Simulation summary

Formula & Theory & E$_{f}$ [eV/atom] & measured \\
\hline
cubic strontium chloride & MACE-MPA-0 (a learned potential that was trained on PBE), at its own relaxed structure and not DFT's & -2.49 & formation enthalpy = -828.9 kJ/mol (cubic, 298 K) \\